First-principles data

According to DFT-r2SCAN, a Zn atom (bonded to 4 O; 2.95 Å from the defect) at an O vacancy holding one H (charge +1; as H on metal; the missing O was bonded to 1 In, 1 Ga and 1 Zn; nearest metals Ga at 1.8 Å, Zn at 2.1 Å, In at 2.4 Å, Zn at 3.0 Å and Ga at 3.5 Å) in amorphous InGaZnO4 (remark: not checked against measurements; a learned potential made the glass; includes a lasting rearrangement of the glass; without the cell's charged background, about 0.2 eV higher per unit of positive charge; with the core hole its sign may differ) has an initial-state chemical shift of the Zn 1s binding energy from its mean in the defect-free film of 0.37 eV and an initial-state zinc 1s core-electron binding energy minus that of the same atom without the defect of -0.07 eV.

According to transition-state theory on ωB97M-V//r2SCAN+rVV10, the reaction O-H* + (O)2Si(OEt)2* → (O)3Si(OEt)* + EtOH (later ligand exchange; following O-H* + Si(OEt)4 → O-Si(OEt)3* + EtOH and then O-H* + O-Si(OEt)3* → (O)2Si(OEt)2* + EtOH; the grafted Si is bonded to two O of the surface) on amorphous SiO2 with 4.1 OH per nm² (1.45 nm² cell) (remark: r2SCAN+rVV10 missed its lab check on barriers; may be largely strain; one patch of a glass that a learned potential made) has a lg(k/s⁻¹) at 100 °C of -11.4, a lg(k/s⁻¹) at 200 °C of -6.3, a lg(k/s⁻¹) at 300 °C of -3.0 and a lg(k/s⁻¹) at 400 °C of -0.7.

At the rev-vdW-DF2//r2SCAN+rVV10 level, the reaction O-H* + Hf(NMe2)4 → O-Hf(NMe2)3* + HNMe2 (first ligand exchange) on hydroxylated wurtzite ZnO(0001) surface with a bridging OH density of 5.6 nm⁻² (surface supercell of 1.08 nm²) (remark: not checked against measurements; the polar slab has an unscreened field) shows an adsorption energy prior to reaction, negative for binding of -2.48 eV, a reaction energy from separated reactants to separated products of -2.63 eV, an E(adsorbed products) − E(separated reactants), before desorption of -3.01 eV and an energy needed to release the adsorbed product into the gas phase of 0.38 eV.

At the r2SCAN ΔSCF on r2SCAN+rVV10 geometries level, a surface Si atom (bonded to 3 Si, and to Mo of the adsorbate; 0.1 Å below the adsorbate-free surface's top heavy atom) beside reacted Mo(CO)6 (split into C5MoO5 (on Si) and CO (on Si)) on clean Si(100)-p(2×2) surface with asymmetric dimers (at a coverage of 0.85/nm²) (remark: its lab check passed, but had no case like this; other products may be lower) shows a Si 2p3/2 core-level binding energy (CLBE, from the surface's pre-adsorption vacuum level, aligned to one measured peak) of 104.46 eV, a ΔBE(Si 2p3/2) vs. the substrate peak of 0.22 eV, a Si 2p3/2 core-level shift excluding final-state screening, relative to the same line of the substrate of 0.28 eV and a Si 2p3/2 final-state shift vs. the substrate line of -0.06 eV.